First-principles data

According to DD-RSH-CAM, a Ge-on-Se substitution (GeSe) in alpha-As₂Se₃ (on the 4e site with 2 As neighbours at a mean 2.43 Å) has a distance between Ge and its nearest neighbor As in the +4 charge state of 2.58 Å and a Ge dopant offset from the lattice site at q = +4 of 1.92 Å.